First-principles data

HfN₈PbSi₄ [P1] / HSEsol (remark: doubtful: it includes the strain energy of another functional's geometry) / ΔH_mix relative to PbSi₂N₄ (Cc) and HfSi₂N₄ (Cc) 31.16 meV per atom